DFT results

| Crystal | Case | Theory | Remark | Result |
|---|---|---|---|---|
| NiAl(110) (CsCl-type) / TaN(111) (rock-salt, 3 atomic layers, Ta-terminated) / NiAl(110) (CsCl-type) stack | listed from the bottom up, matched at 8:11:8 surface cells, strained by up to 2.4%, each crystal's close-packed rows turned from the last one's by 8° then 8° | r2SCAN + Landauer transport | this method missed its lab check on sharp joins of pure metals; an idealized interface | areal resistance 1.64 fΩ m²; R̄ 62.7 %; Landauer G/A 0.3834 ×10¹⁵ S/m² |
| structure with 2 atomic layers of bcc molybdenum (110) sandwiched between fcc copper (111) leads | listed from the bottom up, matched at 10:8:10 surface cells, strained by up to 1.1%, each crystal's close-packed rows turned from the last one's by 6° then 6°, the two leads twinned | LAK + Landauer transport | the same calculation in r2SCAN missed its lab check on sharp joins of pure metals; an idealized interface | areal resistance 0.518 fΩ m²; R̄ 36.5 %; Landauer G/A 0.7053 ×10¹⁵ S/m² |
| the Σ17 (530)[001] symmetric tilt grain boundary in C11b MoSi2 | - | r2SCAN + Landauer transport | this method missed its lab check on pure metals' clean boundaries; sensitive to the cell, as the crystal has few channels | areal resistance 10.6 fΩ m²; R̄ 54.5 %; Landauer G/A 0.05122 ×10¹⁵ S/m² |
| fcc Rh(111) / Ir2Si-terminated MnP-type IrSi(101) junction | listed from the bottom up, matched at 12:3 surface cells, strained by up to 2.4%, close-packed rows parallel | PBEsol with spin–orbit coupling + Landauer transport | the same calculation in r2SCAN missed its lab check on sharp joins of pure metals; an idealized interface; may not be converged; a lower structure may exist | areal resistance 5.32 fΩ m²; mean reflection coefficient for electrons arriving from the bottom Rh layer 93.9 %; mean interface reflection probability for electrons from the upper IrSi 40.9 %; Landauer G/A 0.1266 ×10¹⁵ S/m² |
| ~[0.35 -0.38 0.46] fault (initially a 1/2[1 -1 1](2 3 1) APB) in NiAl (CsCl structure) | - | r2SCAN + Landauer transport | this method missed its lab check on pure metals' clean boundaries; it slid to another displacement vector as it relaxed | areal resistance 0.238 fΩ m²; R̄ 20.0 %; Landauer G/A 0.8365 ×10¹⁵ S/m² |
| Σ17 symmetric tilt CSL boundary with GB plane (334) and rotation axis [1-10] in fcc Cu | - | r2SCAN + Landauer transport | this method missed its lab check; a lower structure may exist; may depend on the cell's size | areal resistance 0.111 fΩ m²; R̄ 11.0 %; Landauer G/A 0.9920 ×10¹⁵ S/m² |
| Σ25 (430)[001] symmetric tilt grain boundary in bcc W | - | r2SCAN + Landauer transport | this method missed its lab check | areal resistance 1.02 fΩ m²; R̄ 45.5 %; Landauer G/A 0.4470 ×10¹⁵ S/m² |
| Σ17 (223)[1-10] symmetric tilt grain boundary in fluorite NiSi2 | - | LAK + Landauer transport | the same calculation in r2SCAN missed its lab check on pure metals' clean boundaries; a lower structure may exist; may depend on the cell's size | areal resistance 4.43 fΩ m²; R̄ 70.7 %; Landauer G/A 0.1597 ×10¹⁵ S/m² |